surface reaction of acac ligands with adsorbed N₂H₄ to adsorbed Hacac and NH₂NH on Cu(111), Hacac: acetylacetone (enol), acac: acetylacetonate by harmonic transition-state theory on r2SCAN+rVV10//rev-vdW-DF2 (remark: the same calculation in rev-vdW-DF2 missed its lab check on barriers; a lower minimum lies just before the saddle) => log10 of the forward rate constant in s⁻¹ (200 °C, per site at unit coverages) 6.4, log10 of the forward rate constant in s⁻¹ (300 °C, per site at unit coverages) 7.4, log10 of the forward rate constant in s⁻¹ (400 °C, per site at unit coverages) 8.0
bilayer of MoSSe (Se-Mo-S from the bottom) on MoSSe (S-Mo-Se from the bottom) in AbA CbC stacking, sites labeled bottom to top, uppercase for anions and lowercase for cations by r2SCAN+rVV10 (remark: not checked against measurements) => valence band maximum relative to the vacuum above (at Γ) -6.072 eV, share of the valence band maximum on layer 1 from the bottom 50 %, share of the valence band maximum on layer 2 from the bottom 50 %, conduction band minimum relative to the vacuum above (at K) -4.586 eV, share of the conduction band minimum on layer 1 from the bottom 50 %, share of the conduction band minimum on layer 2 from the bottom 50 %